Crystal  Space group  System  Functional  net magnetization [μB/atom]
Ba2TiRuO6  I4/mmm  -  GAM  0.20
NbFe3  Pm-3m  -  r2SCAN+SOC  1.20
CuCr4AlSe8  F-43m  uniaxially strained by +1% along [110]  PBEsol  0.85
YUO4  P4/mmm  biaxial ε∥ = +0.8%, (001) plane  PBEsol+U+SOC  0.12